Calculated properties

DFT (r2SCAN) gives Pd5Au6 in Cmmm a unscreened plasma energy of free electrons of 4.84 eV, a least unscreened plasma energy over polarisations of 4.60 eV, a plasmonic quality −ε1/ε2 at 633 nm of 0.41, a sunlight absorbed by an opaque piece of 36 %, a daylight through a 10 nm film of 29 % and a width of hyperbolic range of 0.00 eV.
DFT (r2SCAN) predicts that SnGaZr2 in P21/m, monoclinic has an elastic constant (C44) of 114 GPa, an elastic constant (C55) of 52.9 GPa, an elastic constant (C66) of 50.1 GPa, an elastic constant (C15) of -24.7 GPa, an elastic constant (C25) of 14.5 GPa and an elastic constant (C35) of -6.2 GPa.
DFT (r2SCAN) gives ZnMgSc in P63/mmc, hexagonal a mean Bader basin volume (Sc) of 13.4 Å³, a mean Bader basin volume (Mg) of 7.7 Å³ and a mean Bader basin volume (Zn) of 36.6 Å³.
r2SCAN+SOC gives HgPbS2 in R-3m, rhombohedral a valence spin splitting of 0.00 meV, a valence spin splitting coefficient α of 0.00 eV Å, a conduction spin splitting of 0.00 meV and a conduction spin splitting coefficient α of 0.00 eV Å.
r2SCAN+rVV10 gives C8H8Cl2CoN4S2 in C2/c, monoclinic a hole mass (at 3° from [101]) of 14 m_e.
DFT (r2SCAN) predicts that Cd4Te4O14 in P-1, triclinic has a nearest neighbours (Te–O) of 1.86 Å and a nearest neighbours (Cd–O) of 2.15 Å.
DFT (r2SCAN) gives AuTiSc2O in P4/mmm, tetragonal (remark: metallic, and in good metals electrons carry most of the heat) a bulk over shear modulus of 1.78, a longitudinal sound speed of 5.69 km/s, a transverse sound speed of 3.23 km/s, a mean sound speed of 3.59 km/s, a Debye temperature of 427 K and a minimum lattice thermal conductivity of 1.1 W/(m K).
r2SCAN+U gives SrCuMgP2O8 in P-1, triclinic a largest spin moment within a sphere of 0.74 μB.